Computed values

According to HSE, an Ag-on-Na substitution (Ag_Na) in Cl6KNaOs (space group P312) (sublattice concentration 1/6) has a net spin moment of the cell of 12 μB and a largest spin moment on one atom of 1.416 μB.

According to vdW-DF3-opt2, CGe9 (space group R3m) has a density of states within about 0.2 eV of the Fermi level of 0.079 states/eV per atom.